Crystal & Space group & System & Theory & Remark & Result & experimental value \\
\hline
AlB$_2$N$_2$P & P3m1 & (0001) in-plane biaxial strain of +1.5%, no out-of-plane cell relaxation & LAK & - & strain energy per atom 6.009 meV atom⁻¹; ⟨σ$_∥$⟩ (tension positive) 6.997 GPa & - \\
TaVN2 & P-6m2 & on the lattice of TaNbN2 & PBEsol & doubtful & N(E) within ~0.2 eV of E$_F$ 0.086 states/eV per atom & - \\
Ag3Ga & P-3m1 & - & optB86b-vdW & - & N(E) within ~0.2 eV of E$_F$ 0.286 states/eV per atom; average v$_F$ 10.67 10⁵ m/s & - \\
WVN$_2$ & P-6m2 & - & r2SCAN & - & volume per atom 9.4 Å^3/atom & - \\
HfZrTi$_2$N$_4$ & P4mm & - & r2SCAN+SOC & - & N(E) within ~0.2 eV of E$_F$ 0.389 states/eV per atom & - \\
cubic boron nitride & - & +3% (110) biaxial strain & PBEsol & - & m$_e$* 0.38 mₑ & - \\
NaLi3Cl4 & Pm-3m & - & PBE & doubtful: it includes the strain energy of another functional's geometry & mixing energy relative to NaCl and LiCl in the Fm-3m structure 31.28 meV atom⁻¹ & - \\
AgAl$_3$ & Pm-3m & - & WC & - & N(E) within ~0.2 eV of E$_F$ 0.342 states/eV per atom; average v$_F$ 12.94 10⁵ m/s & - \\
AlB2-type yttrium diboride & - & at p = 6 GPa & PBE & - & N(E) within ~0.2 eV of E$_F$ 0.321 states/eV per atom; average v$_F$ 6.057 10⁵ m/s & - \\
zinc-blende BP & F-43m & -1.5% uniaxial strain along [110] & GW (G0W0 from PBE) & - & calculated E$_{gap}$ 1.74 eV & unstrained BP (F-43m): band gap 2.1 eV \\
RbAgCl$_2$ & P4/mmm & - & PBEsol & - & volume per atom 27.1 Å^3/atom & - \\
InAlP$_2$ & P-4m2 & - & LDA & - & direction-averaged hole mass m$_h$ (harmonic mean) 0.247 mₑ & - \\
2H-SnS2 & P-3m1 & +2% biaxial strain in the (0001) plane, other dimensions held & PBE+D3(BJ) & - & m$_e$* 0.41 mₑ & - \\
zinc blende aluminum phosphide & F-43m & -1.2% (001) biaxial strain & r2SCAN & - & strain energy per atom 2.652 meV atom⁻¹; ⟨σ$_∥$⟩ (tension positive) -1.735 GPa & - \\
fluorite-type SrCl2 & Fm-3m & at 1.5 GPa & GW (G0W0 from LDA) & doubtful: the step to a band edge, which was taken from another method's bands, may not hold here & calculated E$_{gap}$ 7.80 eV & SrCl2 (Fm-3m) at ambient pressure: band gap 7.5 eV \\
SrGaSiH & P3m1 & - & PBEsol on HSE06 bands + SOC & - & 300 K electron mobility averaged over x, y and z 253.0 cm2/V·s; ab-plane electron mobility μ$_e$ at T = 300 K 327.2 cm2/V·s; electron mobility along the c axis at 300 K 104.6 cm2/V·s; electron mobility at 300 K averaged over directions in the strained plane 327.2 cm2/V·s; 300 K electron mobility, perpendicular to the plane of strain 104.6 cm2/V·s; Tr(μ$_h$)/3 at T = 300 K 249.0 cm2/V·s & - \\
Al$_4$Sb$_3$As & P-43m & - & PBEsol & - & crystal density 4.117 g/cm^3; mean nearest-neighbour distance 2.567 angstrom; unit cell dimension a 6.047 angstrom; average bond length from As to its 4 closest atoms 2.514 angstrom; average bond length from Sb to its 4 closest atoms 2.655 angstrom & - \\
HfSiC2 & P3m1 & - & PBEsol & - & stiffness matrix element C13 133.3 GPa; stiffness matrix element C33 237.7 GPa; stiffness matrix element C44 45.26 GPa; Poisson's ratio (Voigt–Reuss–Hill average) 0.338; longitudinal acoustic velocity (polycrystalline average) 5.887 km/s; transverse acoustic velocity v$_T$ in polycrystalline form 2.911 km/s & - \\
Cd$_2$PbS$_3$ & I-4m2 & - & PBEsol+D3 & - & frequency of the lowest Γ-point optical mode (negative values denote imaginary frequencies) 12.72 cm^-1 & - \\
TaWMo2 & Fm-3m & - & PBEsol & without LO-TO splitting & ω$_{max}$(Γ) 236 cm^-1 & - \\
Li2ZrN2 & P-3m1 & - & LDA & - & m$_e$* 0.69 mₑ & - \\
C15 SrRh$_2$ & - & - & MACE-MPA-0 (machine-learned potential) & - & volume per atom 19.6 Å^3/atom & - \\
SnGeSe$_4$ & I-4 & - & PBEsol & - & bulk modulus K 16 GPa & - \\
CaGa$_4$ & Fmmm & - & PBEsol & - & volume per atom 19.6 Å^3/atom & - \\